[HISS] undercoordinated O with one Si neighbor near the interface of amorphous SiO2 on monolayer MoS2, 2.4 Å into the amorphous SiO2 from interface 2 (remark: one site in one model; shallow levels aren't counted): most stable charge state for EF at the valence band maximum of monolayer MoS2 = 0.00 e, lowest-energy charge state when the Fermi level is at the conduction band edge of the MoS2 monolayer = -1 e